Calculated properties

The reaction O-H* + HfCp(NMe2)3 → O-Hf(C5H5)(NMe2)2* + HNMe2 (HfCp(NMe2)3 = (cyclopentadienyl)tris(dimethylamido)hafnium) on m-HfO2(-111) with surface hydroxyls present as bridging OH (2.3 nm⁻²) and terminal OH (2.3 nm⁻²) (lateral cell area 1.31 nm², under 10 Pa of gas) was studied in transition-state theory on ωB97M-V//r2SCAN+rVV10 (remark: not checked against measurements), where its −k_B d ln k_des/d(1/T) of the gaseous product at 250 °C equals 0.73 eV and its log10 of the first-order rate constant for desorption of the gaseous product in s⁻¹ at 250 °C equals 11.5. Within transition-state theory on ωB97M-V//r2SCAN+rVV10, the reaction [C8H17O3P]H* + Ru(EtCp)2 → [C8H17O3P]Ru(EtCp)* + EtCpH (Ru(EtCp)2 = bis(ethylcyclopentadienyl)ruthenium) at a full inhibitor layer of octylphosphonic acid (bound by OctPO3H2 + NH2* → PC8H18O3* + NH3; 4.3 per nm²), less one molecule per cell, on a-Si3N4 surface bearing 4.3 NH2 groups and 4.3 NH groups per nm² (lateral cell area 1.16 nm², under 10 Pa of gas) (remark: not checked against measurements; its edge-sharing tetrahedra may be unusually reactive; one patch of a glass that a learned potential made; the reference layer relaxed to a lower form; the separated products may be too high; the slab has a lower form; with estimated vibrations) is found to have a −k_B d ln k_des/d(1/T) of the gaseous product at 250 °C of 1.95 eV and a log10 of the first-order rate constant for desorption of the gaseous product in s⁻¹ at 250 °C of -0.2.